[HSE06 at r²SCAN's lattice] wurtzite aluminum nitride, substitutional Be on the Al site paired with substitutional Sc on the Al site, charge +1, C1 symmetry, atom: the defect's Be, with 3 N as neighbours: single-atom (Einstein) wavenumber (stiffest axis, with all other atoms held, 72-site cell, one k-point) = 669 cm-1